[r2SCAN+rVV10 on rescaled rev-vdW-DF2 geometries] inward diffusion of H at the Si-terminated MnP-type RhSi(011) surface, axes b < a < c, 1.3 H atoms/nm², from its most stable site on the surface to that up to 2.15 Å deep (remark: not checked against measurements): E_a (overall, without ZPE) = 1.18 eV
[transition-state theory on r2SCAN+rVV10] amorphous SiO2 with 4.1 OH per nm², reaction O-H* + SiMe3(NEt2) → O-SiMe3* + HNEt2 (SiMe3(NEt2) = (diethylamino)trimethylsilane), 1.45 nm² cell, gas at 10 Pa (remark: this method missed its lab check on sticking probabilities; one patch of a glass that a learned potential made; the reference surface relaxed to a lower form; the slab has a lower form): log10 of the back-reaction rate constant in s⁻¹ at 250 °C = 1.3, log10 of the reactive uptake coefficient at 250 °C = -2.5
[ωB97X-D3(BJ)] gaseous Hf(OMe)4(AsH3)⁻, doublet, rearranged, anion of: (arsine)tetramethoxohafnium: Hf Hirshfeld charge = 0.64 e, integrated spin density on the Hf atom (Hirshfeld partitioning) = 0.15
[ωB97M-V/SMD//B3LYP-D4 with 12 explicit outer waters] [Zn(C2HO4)(H2O)4]⁺ cation in water, octahedral, singlet, ligand bound by 2 carboxyl O, protonated at carboxyl O; ligand, in any protonation state: oxalate: net IAO charge on the outer-sphere waters = 0.44 e
[r2SCAN with HSE06 band edges] zinc-blende Ge0.5Si0.5, interstitial chromium atom, Δμ_i = 0 for all elements, relative to the elemental phases (remark: a lower state may be missing; not checked against measurements): energy of defect formation with the Fermi level at the gap centre = 1.99 eV, most stable charge state with the Fermi level at midgap = 1 e
[HSE06+D3(BJ)//r2SCAN+rVV10] single Mo adatom on Si(111), with one CH3 on each top Si atom, unreacted with the surface (remark: the same calculation in r2SCAN+rVV10 missed its lab check; an atom lies within the surface): energy released on adsorbing a free atom from vacuum (positive if exothermic) = 1.97 eV
[HSE06 (partly with r2SCAN force constants) + T-matrix and Boltzmann transport] β-Si3N4, interstitial magnesium atom, charge state +2, free-carrier scattering neglected, directionally averaged (remark: the same calculation in r2SCAN missed its lab check on dopants that give free carriers; the defect's scattering is probably a little low; this method makes the pure crystal's conductivity far too high; a defect's relative effect may be much too large; rough, as an atom is too loosely held to be harmonic): number density of defects degrading the 300 K lattice thermal conductivity by 10% = 2.2e+19 per cm³, number density of defects degrading the 300 K lattice thermal conductivity by 50% = 3.1e+20 per cm³
[LC-ωPBE-D3(BJ)/SMD//B3LYP-D4] the aqueous cleavage of the Si-Br bond of SiH2(SiH3)-Br (a cluster model of silicon after a halogen's etch) by OH⁻, 3 further explicit waters, etchant at 1 mol/L, direct path with no adduct (remark: this method missed its lab check; rough, as its top isn't a saddle): Gibbs free energy barrier at 25 °C (largest rise from the reactants or any preceding minimum) = 32.5 kJ/mol, log10 of the Eyring rate constant per bond (s⁻¹) at 25 °C and 1 M etchant = 7.1